DFT results

Formula & Symmetry & Theory & Result \\
\hline
monoclinic Ca3EuN2I2 & Pm, no. 6 & r2SCAN meta-GGA & mean atomic volume 23.4 Å^3/atom \\
CsNiO2 & C2/c & r2SCAN meta-GGA & ΔE$_f$ -1.32 eV per atom \\